Computed values

With SevenNet-l3i5 (machine-learned potential), we obtain for MgLiNiIn in #119 a ΔH_mix relative to MgNi₂In (Fm3̄m) and MgLi₂In (Fm3̄m) of -56.00 meV/atom.